Computed values

rubidium silver fluoride Rb₃Ag₂F₆ in I4/mmm by DFT-r2SCAN => computed bandgap 0.0 eV
Zn-Al-Sn compound Zn₁₁AlSn in C2/m by DFT-r2SCAN => absorption cross section per particle volume (C_abs/V) for a small sphere immersed in water, 400 to 700 nm 3.8 μm²/μm³, absorption cross section per particle volume (C_abs/V) for a small sphere immersed in water, 700 to 1350 nm 1.1 μm²/μm³
AuSbF₆ in Fm-3m by DFT-HSE06 => computed lowest direct bandgap 2.07 eV, computed electronic band gap E_g with SOC included 1.70 eV, computed direct gap E_g,dir with spin-orbit coupling included 1.70 eV
CsTiON in Pca21 by DFT-r2SCAN => E_form -2.0 eV atom⁻¹
Ca2Ni4Ga3Sn in P-4m2 by DFT-r2SCAN => E_form -0.4 eV atom⁻¹
La-Ni-Rh-Pt compound La₃NiRh₆Pt₂ in R-3m by DFT-r2SCAN => partial DOS of La 5d states at E_F per eV and La atom 0.19, partial DOS of La 4f states at E_F per eV and La atom 0.043, partial DOS of Ni 3d states at E_F per eV and Ni atom 0.57, partial DOS of Rh 4d states at E_F per eV and Rh atom 0.63, partial DOS of Pt 5d states at E_F per eV and Pt atom 0.35
Sc-Cu compound Sc₂Cu in Cmcm by DFT-r2SCAN => DOS at E_F 0.97 per eV per atom
barium iridium silicide Ba₂Ir₁₂Si₇ in P-6 by DFT-r2SCAN => N(E_F) including spin-orbit coupling 0.45 per eV per atom
S₄I₂O₁₅ in P1 by r²SCAN+rVV10 => K/G 1.93, v_l 3.41 km s⁻¹, shear sound velocity 1.89 km s⁻¹, Debye velocity 2.10 km s⁻¹, Debye temperature θ_D 259 K, minimum phonon thermal conductivity 0.68 W/m·K
lanthanum copper chloride LaCuCl₄ in I4₁/amd by r²SCAN+rVV10 => energy separation ΔE to the next valence band 0.00 eV
scandium palladium silicide Sc₃Pd₂Si₄ in C2/m by DFT-r2SCAN => minimum palladium–silicon bond distance d_min 2.38 Å, minimum scandium–silicon bond distance d_min 2.71 Å
V₄O₃F₉ in P1 by r²SCAN+U => stiffness matrix element C44 65.8 GPa, stiffness matrix element C55 78.0 GPa, stiffness matrix element C66 40.0 GPa, stiffness matrix element C14 -40.6 GPa, stiffness matrix element C15 2.1 GPa, stiffness matrix element C16 -0.4 GPa
RbKOHBr in P2₁/m by r²SCAN+rVV10 => hole mass along the b-axis 8.1 m₀
Ti-Ir compound Ti₅Ir₃ in P6₃/mcm by DFT-r2SCAN => computed bandgap 0.0 eV
platinum titanium sulfide PtTi₄S₈ in C2/m by DFT-HSE06 => computed electronic band gap E_g with SOC included 0.00 eV
La-Zn-Al compound La₃Zn₃Al in C2/m by DFT-r2SCAN => ε_1 at 633 nm -4.8, imaginary permittivity ε″ at 633 nm 22